{"compound": "Al3Co2CuW2", "space_group": "Pmmm, orthorhombic", "system": "biaxially strained by +0.75% in the (100) plane", "method": "vdW-DF-cx", "near-Fermi-level density of states (DOS, window half-width ≈ 0.2 eV) [states/eV per atom]": 0.797}
{"compound": "TeSe", "space_group": "P63mc", "method": "optB88-vdW", "near-Fermi-level density of states (DOS, window half-width ≈ 0.2 eV) [states/eV per atom]": 0.382, "average Fermi velocity [10⁵ m/s]": 3.238}
{"compound": "NbS4W", "space_group": "Cm, monoclinic", "system": "under +3.6% shear between [001] and [010]", "method": "rev-vdW-DF2", "near-Fermi-level density of states (DOS, window half-width ≈ 0.2 eV) [states/eV per atom]": 0.460}
{"compound": "Se5TaV", "space_group": "I4mm, tetragonal", "system": "at 8 GPa", "method": "PBEsol", "near-Fermi-level density of states (DOS, window half-width ≈ 0.2 eV) [states/eV per atom]": 0.563}